r²SCAN run on Zn₂Au₃Cu₂ in C2/m finished: states at the Fermi level per eV per atom of its element (Cu 3d) = 0.086, states at the Fermi level per eV per atom of its element (Au 5d) = 0.067, states at the Fermi level per eV per atom of its element (Zn 3d) = 0.006
r²SCAN+rVV10 run on K4NaCuO2S in P4/mmm finished: quadrupole coupling size (Na) = 10.9 MHz, highest NQR line (Na) = 5.43 MHz, field gradient Vzz (Cu) = -9.96 ×10²¹ V/m², field gradient's asymmetry (Cu) = 0.00, quadrupole coupling size (Cu) = 53.0 MHz, highest NQR line (Cu) = 26.5 MHz
r²SCAN run on CsGe in P-43n finished: mean Bader basin volume (Cs) = 42.7 Å³, mean Bader basin volume (Ge) = 38.4 Å³
r²SCAN+U run on Fe₂ZnF₆ in P4₂/mnm finished: distance to the next valence band of its spin = 0.00 eV
r²SCAN run on NpCu₂Li₂Se₄ in C2/m finished: field gradient Vzz (Li) = 0.146 ×10²¹ V/m², field gradient's asymmetry (Li) = 0.07, quadrupole coupling size (Li) = 0.142 MHz, highest NQR line (Li) = 0.071 MHz, field gradient Vzz (Cu) = -0.91 ×10²¹ V/m², field gradient's asymmetry (Cu) = 0.99
r²SCAN+U run on NaUGeO5 in C2/c finished: electrons per atom (filled shells, Ge 4p) = 0.9, band centre from the valence band top (filled shells, Ge 4p) = -4.68 eV, electrons per atom (filled shells, O 2p) = 4.8, band centre from the valence band top (filled shells, O 2p) = -2.96 eV
r²SCAN+rVV10 run on UCuBi₂S₆ in R3 finished: calculated band gap = 1.20 eV
r²SCAN run on NdMnSi2 in Cmcm finished: electrons per atom (filled shells, Nd 5d) = 2.4, band centre from the Fermi level (filled shells, Nd 5d) = -2.65 eV, electrons per atom (filled shells, Mn 3d) = 5.7, band centre from the Fermi level (filled shells, Mn 3d) = -2.67 eV, electrons per atom (filled shells, Si 3p) = 3.0, band centre from the Fermi level (filled shells, Si 3p) = -3.56 eV
r²SCAN run on AgLi in I4₁/amd finished: field gradient Vzz (Li) = -0.01 ×10²¹ V/m², field gradient Vzz (Ag) = 1.18 ×10²¹ V/m², field gradient's asymmetry (Ag) = 0.00
r²SCAN with spin–orbit coupling run on Na2PbUO6 in R3 finished: r2SCAN gap with the coupling = 1.75 eV
r²SCAN run on Ga₂HgMg₃Gd₃ in P-62m finished: magnetic moment = 0.00 μB/atom
r²SCAN shifted to the HSE06 gap with spin–orbit coupling run on BiCsSe₂ in R3m finished: refractive index at long wavelengths = 3.09, electronic permittivity = 9.58, refractive index at 589 nm = 3.71, birefringence at long wavelengths = 0.318, birefringence at 589 nm = 0.492, onset of direct absorption at 1 per μm = 1.53 eV
r²SCAN run on RuCo₅Mn₆ in Immm finished: bulk modulus = 201 GPa
r²SCAN run on Al₉Rh₂Ca in I4₁/amd finished: interband ε2 (3 eV) = 16, interband ε2 (5 eV) = 9.2
r²SCAN+rVV10 run on AgSb₄Te₇ in P-3m1 finished: formation energy = -0.12 eV/atom
r²SCAN run on MgCu5In7 in Imm2 finished: absorption of a small sphere in water (400 to 700 nm) = 8.9 μm²/μm³, absorption of a small sphere in water (700 to 1350 nm) = 1.9 μm²/μm³
r²SCAN run on Au₃GeBi₂ in Imm2 finished: volume = 22.7 Å³/atom
r²SCAN run on Fe₁₄La₂B in P4₂/mnm finished: magnetic moment = 2.00 μB/atom [experiment: Fe14La2B (phase not stated): saturation moment per atom = 1.82 μB (5 K, at 9 T)]
r²SCAN run on AlIn₂PdRh₂Zr₃ in Amm2 finished: colour CIELAB (L*) = 79, colour CIELAB (a*) = -2, colour CIELAB (b*) = 3, colour CIELAB (C*) = 4
r²SCAN run on MgSr₃Ge₂ in Ibam finished: formation energy = -0.57 eV/atom
r²SCAN+rVV10 run on CdPb₂CaTe₄ in P2/m finished: volume = 32.1 Å³/atom
r²SCAN run on GaCoSe₃ in Pnma finished: formation energy = -0.48 eV/atom
r²SCAN+U run on BaCrV2O8 in P-3m1 finished: hole mass (in the ab plane) = 3.5 m_e
r²SCAN run on Zn₄Cu₅Sr₂ in Fmmm finished: colour CIELAB (L*) = 88, colour CIELAB (a*) = -1, colour CIELAB (b*) = 12, colour CIELAB (C*) = 12